Simulation summary

hybrid DFT (HSE06) predicts that an Au-for-Al substitution (Au_Al) in wurtzite aluminum nitride (charge +2, spin 1, about C3v symmetry, nucleus: Al with 4 N at 1.86 to 1.92 Å, 1.92 Å from the atom with the most spin, mean of 3 alike) (remark: the isotropic part lacks core polarization) has a ²⁷Al isotropic hyperfine coupling constant of -6.49 MHz and a ²⁷Al dipolar hyperfine coupling b (A∥ = a_iso + 2b) of 0.22 MHz.